amorphous Si2N2O, reaction Si-N + HF → Si-F + H-N of one molecule with one Si-N bond, at one 1.75 Å bond picked as typical, with the attacked Si bonded to 4 N, and the leaving N to 3 Si at angles of 109° and 121° to the bond
functional: PBE0-D3(BJ) on r²SCAN+rVV10 geometries
remark: a learned potential made the glass; the attacked bond doesn't fully break
calculated transition-state band gap at Γ: 5.80 eV
calculated Γ-point electronic gap of the cell in the reaction's final state: 5.66 eV

amorphous MgSiO3, reaction Si-O + HF → Si-F + H-O of one molecule with one Si-O bond, at one 1.62 Å bond picked as typical, with the attacked Si bonded to 4 O, and the leaving O to 1 Si and 2 Mg at angles of 98° and 130° to the bond
functional: PBE0-D3(BJ) on r²SCAN+rVV10 geometries
remark: a learned potential made the glass
calculated gamma-point energy gap of the simulation cell before exposure to the molecule: 6.43 eV
calculated HOMO–LUMO gap of the reactant-complex cell at Γ: 6.50 eV
calculated Γ-point electronic gap of the cell in the reaction's final state: 6.35 eV